DFT results

* BaIrSO (P21/m): vdW-DF-cx (remark: doubtful: the cell and its end members may not have kept one structure) formation energy referenced to the Cmcm phases of BaIrO2 and BaIrS2 45.13 meV atom⁻¹